Computed values

In experiments on Y2O3 (Ia-3), the electronic permittivity is 3.64. In experiments on Y2O3 (cubic, Ia-3), the refractive index is 1.859 (ceramic, at 4000 nm). Within r2SCAN shifted to the HSE06 gap, yttrium oxide (P2$_{1}$/m, #11) is found to have a n(0) of 1.96, a high-frequency dielectric constant ε$_{∞}$ of 3.84, a n at 589 nm of 1.99, a double refraction at long wavelengths of 0.052, a birefringence at 589 nm of 0.056 and a constringence of 43.
Within r2SCAN+rVV10 shifted to the HSE06 gap, NaSrSb (P-62m) is found to have a n(0) of 2.84, a high-frequency dielectric constant ε$_{∞}$ of 8.09, a n at 589 nm of 3.62, a double refraction at long wavelengths of 0.008, a birefringence at 589 nm of 0.003 and a direct-transition absorption onset at α = 1 × 10⁴ cm⁻¹ of 1.90 eV.